Computed values

According to r2SCAN ΔSCF on r2SCAN+rVV10 geometries, a surface Zn atom (bonded to 4 O, and to O of the adsorbate; 1.1 Å below the adsorbate-free surface's top heavy atom) beside reacted acetic acid (split into C2H3O2 (on Zn) and H (on O)) on hydroxyl-terminated wurtzite ZnO(0001) with bridging OH at a surface density of 5.6 nm⁻² (areal coverage of 0.92 per square nanometer) (remark: the slab has an unscreened polarization field; the slab's own field lowers the top's lines by roughly 0.2 eV against the substrate's; other products may be lower) has a core-level Zn 2p3/2 binding-energy shift (relative to the substrate's own line) of 0.24 eV and an initial-state part of the Zn 2p3/2 shift (relative to the substrate's own line) of -0.12 eV.

According to HSE06 ΔSCF on r2SCAN+rVV10 geometries, a Zn atom (in HOZn; bonded to O, and to 3 O of the surface) of the adsorbed product of the step O-ZnEt* + H2O → O-Zn(OH)* + C2H6 (earlier: ZnEt2 binds at O-H and loses Et as C2H6) on amorphous InGaZnO4 with 6.9 OH per nm² (coverage 0.86 per nm²) (remark: not checked against measurements; one small patch, and a learned potential made the glass; the surface is metastable, as it has a lower form; the product may have lower forms) has a core-level Zn 2p3/2 binding-energy shift (relative to Zn bonded to 2 C in gaseous ZnEt2) of -1.43 eV.